Calculated properties

zinc-blende CdTe in F-43m, Ag on Cd's site, charge -1, atom: Te with 1 Ag at 2.79 Å and 3 Cd at 2.80 Å, 2.8 Å from the defect by r²SCAN -> ground-state Bader charge of Te -0.54 e, shift in the QTAIM atomic charge of Te from its value in the defect-free crystal 0.06 e